Compound  Symmetry  Functional  Remark  Result
HfH₂Te₂  C2/m, #12  rev-vdW-DF2  -  lowest optical phonon frequency at Γ (imaginary shown as negative) -134.2 cm^-1
In₅P₂As₂Sb  C2, #5  PBEsol+D3  doubtful: it includes the strain energy of another functional's geometry  E_form -0.2 eV per atom
AlB2N3  C2/m  r2SCAN+rVV10  -  distance from nitrogen to the closest atom in its first coordination shell 1.410 Å; largest N–ligand distance in the first coordination shell 1.515 Å
Ti₂WVC₄  R3̄m, #166  GGA-PBEsol  -  DOS within ~0.2 eV of EF 0.380 states/eV per atom